DFT results

When Ti6O (space group P-31m) (-1% uniaxial strain along [11-20]) is calculated with GFN1-xTB (tight binding), the lowest optical phonon frequency at Γ (imaginary shown as negative) is 157.0 cm⁻¹.

We ran r2SCAN on cubic indium oxide (-1.2% (001) biaxial strain) and found that its lowest optical phonon frequency at Γ (imaginary shown as negative) is 97.12 cm⁻¹, its average ε$_∞$ is 4.282 and its orientationally averaged refractive index in the long-wavelength limit is 2.069. Experiment gives unstrained In2O3 (Ia-3) an electronic permittivity of 3.95 and a refractive index of 1.95 (at 1250 nm).

We ran MACE-MPA-0 (machine-learned potential) on BaFe2C2 (space group I4/mmm) (-3% biaxial strain in the (001) plane) and found that its lowest optical phonon frequency at Γ (imaginary shown as negative) is 53.74 cm⁻¹.

When Bi$_2$STeCl$_2$ (space group P3m1, No. 156) is calculated with r²SCAN+D3(BJ), the lowest optical phonon frequency at Γ (imaginary shown as negative) is 20.12 cm⁻¹.

When silicon disulfide (SiS$_2$) (space group P6$_3$22, No. 182) is calculated with SevenNet-l3i5 (machine-learned potential), the lowest optical phonon frequency at Γ (imaginary shown as negative) is -142.8 cm⁻¹.

When B$_3$As$_2$Sb (space group P3m1, No. 156) (-0.75% (10-10) biaxial strain) is calculated with PBEsol, the lowest optical phonon frequency at Γ (imaginary shown as negative) is 97.53 cm⁻¹, the κ$_l$,avg (300 K) is 326.6 W m-1 K-1, the 300 K lattice thermal conductivity (LTC) transverse to the c axis is 398.4 W m-1 K-1, the c-axis lattice thermal conductivity at 300 K is 183.0 W m-1 K-1 and the κ$_l$,avg (300 K, no isotope scattering) is 386.0 W m-1 K-1.

We ran r2SCAN on VFe3 (space group I4/mmm) (remark: doubtful) and found that its lowest optical phonon frequency at Γ (imaginary shown as negative) is 169.9 cm⁻¹.

When HfZr$_2$Cu (space group P4/mmm, No. 123) (+1.6% (001) biaxial strain) is calculated with HSE06, the lowest optical phonon frequency at Γ (imaginary shown as negative) is 98.04 cm⁻¹.